DFT results

With MACE-MPA-0 (machine-learned potential), we obtain for a nanosheet of lead tin oxide PbSnO2 (uniaxial ε = +0.75% along the shortest lattice translation) an E_strain of 0.006 meV atom⁻¹ and a uniaxial membrane stress (negative in compression) of 0.006 N/m.
With DFT-PBE, we obtain for Nb2AsP (space group #44) (+1% strain along the [100] axis, no transverse cell relaxation) (remark: without LO-TO splitting) an ω_max(Γ) of 361 1/cm.
With DFT (r2SCAN), we obtain for intermetallic Ir2Au2Ga3Al3 (space group #6) a D(E) averaged from about 0.2 eV below to about 0.2 eV above E_F of 0.191 states/eV per atom.
Calculations on Pt4GeSn (space group P-6m2) with DFT-PBE (remark: doubtful: it includes the strain energy of another functional's geometry) yield an enthalpy of formation of -0.2 eV atom⁻¹.